DFT results

Task: estimate the MACE-MPA-0 (machine-learned potential) result for tetragonal MoPd4 [I4/m] (under biaxial strain of +3% in the (001) plane).
Answer: total energy per atom referenced to zero strain 14.38 meV per atom and direction-averaged in-plane stress σ_ip (positive for tension) 4.646 GPa

Q: What does PET-OMat-S (machine-learned potential) give for tetragonal Ni2Cu2Al3 [I4mm]?
A: The compression modulus is 142 GPa.

Q: What does PBEsol give for orthorhombic Pt2Co3Rh [Pmm2]?
A: The formation energy is 0.0 eV/atom.

Q: What does r2SCAN give for CoIrAl2 [I4/mmm]?
A: The density is 10.14 g/cm³, the mean NN distance is 2.526 Å, the a-axis length is 4.126 Å, the cell length c is 11.73 Å and the ⟨d⟩ from the Ir site to its 8 NNs is 2.531 Å.

Q: What does v2-sregTM give for trigonal ZrSn3Se8 [P-3m1]?
A: The hole effective mass (harmonic mean over directions) is 0.344 m0.

Task: estimate the r2SCAN result for orthorhombic K2CuC2O6 [Fdd2] (remark: doubtful).
Answer: hole effective mass (harmonic mean over directions) 6.127 m0

Q: What does PBEsol give for hexagonal YPd2Zn3 [P6/mmm] (remark: without LO-TO splitting)?
A: The highest optical phonon frequency at Γ is 259 1/cm.

Task: estimate the r2SCAN result for tetragonal ScRhPtSn [I-4m2].
Answer: avg. Fermi velocity v_F 3.297 10⁵ m/s